[GGA-PBEsol] CoTaHfSi₂ (I4̄m2): V/N = 15.3 Å³ per atom
[GGA-PBEsol] In₂SbAs (P6̄m2), at 1 GPa: V/N = 24.9 Å³ per atom